Zr2VB4 (No. 71), (001)-plane biaxial strain: +1.2%
functional: PET-OMAD-S (machine-learned potential)
strain energy Es: 3.854 meV/atom
⟨σ∥⟩ (tension positive): 4.745 GPa

naquite (iron monosilicide)
functional: PET-MAD-S 1.6 (machine-learned potential)
V/N: 11 Å³/atom

ZnSbO2F (No. 11)
functional: MS-PBEl
me*: 0.65 mₑ

Cs3NaTe (Pm-3m)
functional: r2SCAN
formation energy per atom: -0.6 eV atom⁻¹